{"compound": "Al5 Co1 Y1", "space_group": "P4/mmm", "system": "V_Y⁰, supercell of 28 atoms", "method": "HSE06", "electronic density of states near the Fermi level (within about 0.4 eV) [states/eV per atom]": 0.282}
{"compound": "Mg2LaAg", "space_group": "F-43m", "system": "Y substituting for La, 1 in 8", "method": "LDA", "electronic density of states near the Fermi level (within about 0.4 eV) [states/eV per atom]": 0.627}
{"compound": "Ni1 V1", "space_group": "Pnma", "system": "Ta_V (10-fold site), site fraction 1/16", "method": "HSE06", "electronic density of states near the Fermi level (within about 0.4 eV) [states/eV per atom]": 0.572}
{"compound": "Al1 Mg4 Sn1", "space_group": "P4/mmm", "system": "Hᵢ⁰, supercell of 24 atoms", "method": "PBEsol", "electronic density of states near the Fermi level (within about 0.4 eV) [states/eV per atom]": 0.305}
{"compound": "AgCu9", "space_group": "Cmmm", "system": "neutral C interstitial, 50-atom cell", "method": "LDA", "electronic density of states near the Fermi level (within about 0.4 eV) [states/eV per atom]": 0.289}
{"compound": "Mg4La5Ag", "space_group": "P4/mmm", "system": "In substituting for Ag, 1 in 4", "method": "PBEsol", "electronic density of states near the Fermi level (within about 0.4 eV) [states/eV per atom]": 1.031}
{"compound": "TiAl2", "space_group": "Cmmm", "method": "v2-sregTM", "electronic density of states near the Fermi level (within about 0.4 eV) [states/eV per atom]": 0.469}
{"compound": "Ag1 Nb6 Pt1", "space_group": "Pm-3", "system": "Au_Ag, site fraction 1/4", "method": "SG4", "electronic density of states near the Fermi level (within about 0.4 eV) [states/eV per atom]": 1.059}